Q: What does strained cells' stresses (r²SCAN) give for perovskite LaZrO2N?
A: The longitudinal modulus, as AMSET was given it is 307 GPa.

Task: estimate the strained cells' stresses (r²SCAN+rVV10) result for chalcopyrite magnesium germanium diphosphide.
Answer: longitudinal modulus, as AMSET was given it 119 GPa

Task: estimate the strained cells' stresses (r²SCAN) result for PtSnTe (P213, No. 198).
Answer: longitudinal modulus, as AMSET was given it 188 GPa

Task: estimate the strained cells' stresses (r²SCAN+rVV10) result for InAlSb2 (P-4m2, No. 115) (temperature: 600, carriers: electrons, doping: 19).
Answer: longitudinal modulus, as AMSET was given it 87 GPa

Q: What does strained cells' stresses (r²SCAN+rVV10) give for chalcopyrite BeSnAs2 (I-42d) (temperature: 900, bands: hse06, carriers: holes, doping: 19)?
A: The longitudinal modulus, as AMSET was given it is 132 GPa.

Q: What does strained cells' stresses (r²SCAN+rVV10) give for AgMg2InSe4 (Cm)?
A: The longitudinal modulus, as AMSET was given it is 66 GPa.

Task: estimate the strained cells' stresses (r²SCAN+rVV10) result for orthorhombic magnesium germanium nitride.
Answer: longitudinal modulus, as AMSET was given it 286 GPa

Task: estimate the strained cells' stresses (r²SCAN+rVV10) result for Zn3Te2Se (Imm2, No. 44) (temperature: 900, bands: hse06, carriers: holes, doping: 19).
Answer: longitudinal modulus, as AMSET was given it 92 GPa

Task: estimate the strained cells' stresses (r²SCAN+rVV10) result for Ca3SnSe4 (R-3m) (temperature: 600, bands: hse06, carriers: holes, doping: 19).
Answer: longitudinal modulus, as AMSET was given it 100 GPa

Q: What does strained cells' stresses (r²SCAN+rVV10) give for LaY3S6 (P21/m, No. 11)?
A: The longitudinal modulus, as AMSET was given it is 126 GPa.

Q: What does strained cells' stresses (r²SCAN+rVV10) give for 1T-zirconium disulphide (P-3m1, No. 164) (temperature: 600, bands: hse06, carriers: holes, doping: 19)?
A: The longitudinal modulus, as AMSET was given it is 72 GPa.

Q: What does strained cells' stresses (r²SCAN+rVV10) give for Ga4Se3 (Pnnm, No. 58) (temperature: 300, bands: hse06, carriers: holes, doping: 19)?
A: The longitudinal modulus, as AMSET was given it is 72 GPa.

Task: estimate the strained cells' stresses (r²SCAN) result for foordite (tin niobate).
Answer: longitudinal modulus, as AMSET was given it 190 GPa

Q: What does strained cells' stresses (r²SCAN+rVV10) give for BiSbTe3 (P21/m, No. 11) (temperature: 600, bands: hse06, carriers: electrons, doping: 19)?
A: The longitudinal modulus, as AMSET was given it is 54 GPa.

Q: What does strained cells' stresses (r²SCAN+rVV10) give for In2O(PO4) (P-1, No. 2)?
A: The longitudinal modulus, as AMSET was given it is 174 GPa.

Task: estimate the strained cells' stresses (r²SCAN) result for MgCN2 (R-3m).
Answer: longitudinal modulus, as AMSET was given it 147 GPa

Q: What does strained cells' stresses (r²SCAN) give for Ta2Pd3Se8 (Pbam, No. 55)?
A: The longitudinal modulus, as AMSET was given it is 48 GPa.

Task: estimate the strained cells' stresses (r²SCAN+rVV10) result for OsSbTe (P21/c, No. 14).
Answer: longitudinal modulus, as AMSET was given it 251 GPa

Q: What does strained cells' stresses (r²SCAN) give for Ga2SiSe (I-42d, No. 122)?
A: The longitudinal modulus, as AMSET was given it is 115 GPa.

Q: What does strained cells' stresses (r²SCAN) give for Zn3TeSe2 (Cc, No. 9)?
A: The longitudinal modulus, as AMSET was given it is 97 GPa.

Q: What does strained cells' stresses (r²SCAN+rVV10) give for Sc2SeS2 (Immm, No. 71)?
A: The longitudinal modulus, as AMSET was given it is 114 GPa.

Q: What does strained cells' stresses (r²SCAN) give for Ag2CdGeS4 (Pna21, No. 33)?
A: The longitudinal modulus, as AMSET was given it is 79 GPa.

Q: What does strained cells' stresses (r²SCAN+rVV10) give for AgCd2GaTe4 (I-42m) (temperature: 900, bands: hse06, carriers: holes, doping: 19)?
A: The longitudinal modulus, as AMSET was given it is 66 GPa.

Q: What does strained cells' stresses (r²SCAN) give for Ba2InO3I (P4/nmm, No. 129) (temperature: 600, bands: hse06, carriers: holes, doping: 19)?
A: The longitudinal modulus, as AMSET was given it is 60 GPa.